Calculated properties

reaction ZrCl* → Zr* + Cl* on Si-terminated ZrSi2(021) (axes c < a < b) / harmonic transition-state theory on rev-vdW-DF2 (remark: this method missed its lab check on barriers) / log10(k$_{1}$/s⁻¹), forward step, T = 200 °C: -1.9 / log10(k$_{1}$/s⁻¹), forward step, T = 300 °C: 0.5 / log10(k$_{1}$/s⁻¹), forward step, T = 400 °C: 2.3 / log10 of the reverse rate constant in s⁻¹ at 300 °C, per site at unit coverages: 6.9
decomposition of surface-bound SiBr to Br* and Si* on Si-terminated Mo$_{3}$Si (110) / optB88-vdW//rev-vdW-DF2 (remark: the same calculation in rev-vdW-DF2 missed its lab check; the saddle is mainly another motion than the bond's breaking) / activation energy (E$_{a}$) relative to the adsorbed reactant state: 0.22 eV
dissociation of adsorbed HfCl$_{4}$ into adsorbed HfCl$_{3}$ and Cl on the Hf/N-terminated HfN(100) surface / rev-vdW-DF2 (remark: this method puts whole depositions too far uphill; the program warned about an electronic state) / energy of reaction with all species adsorbed separately: 0.82 eV
F-terminated Si(100)-(2×1) (one F per dimer atom), one impact of a neutral 5 eV H atom, incident along the normal, on a line that passes 1.31 Å from Si 2.5 Å below the top and 0.63 Å from Si 3.9 Å below the top, slab at 0 K, depths below the host's highest atom, negative above it / r2SCAN molecular dynamics (remark: one trajectory, not a mean) / ΔE$_{pot}$(t = 86.8 fs): 0.65 eV